DFT results

When Ta (space group Im-3m) is calculated with RPA@r2SCAN, the energy relative to the Cccm phase is -118.3 meV per atom.